* ordered Ga₀.₆Al₀.₄As₀.₆Sb₀.₄ (space group Cm), (010) face, 6.2 Å thick layer: HSE06 hybrid DFT computed band-gap energy 0.68 eV
* RuRhPtAl3 (space group Amm2): HSE06 hybrid DFT computed band-gap energy 0.00 eV